DFT results

- HfGeO4 in I41/amd, #141, temperature: 1200: PET-MAD corrected by r2SCAN, by classical dynamics at 300 K linear CTE at 300 K (MD, DFT-corrected potential) 4.5 10⁻⁶/K